Calculated properties

Compound  Space group  Functional  Remark  Result
sodium zinc antimonide  P4/nmm, No. 129  DFT (r2SCAN)  doubtful  N(E) within ~0.2 eV of E_F 0.069 states/eV per atom
AgSbTeSe  R3m, No. 160  WC  doubtful  N(E) within ~0.2 eV of E_F 0.150 states/eV per atom
FePtCo6  P4/mmm, No. 123  DFT-PBEsol  -  N(E) within ~0.2 eV of E_F 1.184 states/eV per atom; spin polarization near E_F -60.08 %; largest atomic spin magnetic moment 2.540 μB
MnNi  R-3m, No. 166  DFT (r2SCAN)  not the ground state; doubtful  N(E) within ~0.2 eV of E_F 1.536 states/eV per atom; average v_F 2.958 10⁵ m/s